{"compound": "triclinic InHS", "space_group": "P-1", "system": "neutral V(H), cell size N_atoms = 24", "method": "PBEsol+SOC", "net spin magnetisation per cell [μ_B]": 1, "maximum absolute site-resolved orbital moment m_orb [μ_B]": 0.000}
{"compound": "Ni3Ti-type TiPt3", "system": "W(Ti) (site 1 of 2), substitution level 1/8", "method": "HSE12", "density of states within about 0.4 eV of the Fermi energy [states/eV per atom]": 0.236}
{"compound": "(11-20) hexagonal NbAuSe2 surface", "space_group": "P63/mmc", "system": "8.5 Å slab", "method": "HSE12s+SOC", "E_vac − EF [eV]": 4.4}
{"compound": "(11-20) Hf2AlN MAX phase surface", "space_group": "P63/mmc", "system": "7.9 Å slab", "method": "HSE06", "computed band gap [eV]": 0.0}
{"compound": "monoclinic VSCl", "space_group": "C2/m", "system": "nanosheet, 1-layer", "method": "optPBE-vdW", "maximum local spin moment [μ_B]": 1.870}
{"compound": "monoclinic ordered Cs0.5Rb0.5InO", "space_group": "Cm", "method": "PBEsol", "remark": "without LO-TO splitting", "highest-frequency Γ mode without LO–TO splitting [cm^-1]": 382}
{"compound": "tetragonal CaRhAl5", "space_group": "P4/mmm", "system": "Pb(Al) (12-fold site), substitution level 1/20", "method": "HSE06", "substitution energy E_sub [eV]": 0.1}
{"compound": "orthorhombic BaMgLa2O5", "space_group": "Immm", "system": "Cs(Ba), substitution level 1/5", "method": "HSE06", "remark": "doubtful: the run may have ended in a false, metastable or unconverged electronic or spin state", "computed E_gap (HOMO-LUMO) [eV]": 0.000}
{"compound": "chalcopyrite ZnSnN2", "space_group": "I-42d", "method": "PBEsol", "remark": "doubtful: the gap is so narrow that the bands may be crossed or inverted", "computed band gap [eV]": 0.0}
{"compound": "Y2CoS2Te2O14", "space_group": "P-1", "system": "La substituting for Y, 1 in 4", "method": "r²SCAN", "a-axis lattice constant [angstrom]": 5.319, "lattice constant b [angstrom]": 7.866, "cell parameter along the c axis [angstrom]": 8.143, "doped-site bond distance d_avg, averaged over the 8 nearest neighbours [angstrom]": 2.511, "volume change per atom [%]": 2.606}
{"compound": "(100) tetragonal indium(III) phosphate surface", "space_group": "I-4", "system": "7.8 Å slab", "experiment": "bulk InPO4 (Cmcm): band gap = 3.8 eV", "method": "HSE12s", "computed band gap [eV]": 5.5}
{"compound": "trigonal TaMoS2Te2", "space_group": "P3m1", "method": "LDA", "density of states within about 0.4 eV of the Fermi energy [states/eV per atom]": 0.573, "maximum local spin moment [μ_B]": 0.001}